First-principles data

DFT-PBEsol predicts that WB2 [Pmmn] has a density of electronic states g(E) within roughly 0.2 eV on either side of the Fermi level of 0.153 states/eV per atom, a Voigt–Reuss–Hill shear modulus of 248.2 GPa, a Young's modulus E in the Hill approximation of 593.4 GPa, a ν_VRH of 0.195, a polycrystalline longitudinal sound velocity of 7.375 km s⁻¹ and a speed of sound (shear waves, polycrystal) of 4.539 km s⁻¹.